According to rev-vdW-DF2, monoclinic In(NO2)Cl2 in C2/c has an interchain E_b of 102 meV/Å.

According to r2SCAN+D4, rhombohedral RhTe6Cl3 in R-3c has an interchain E_b of 249 meV/Å and an E_bind of chains excluding the dispersion term E_disp of 106 meV/Å.

According to r2SCAN+rVV10, demicheleite-(Br) (BiSBr) has an interchain E_b of 327 meV/Å.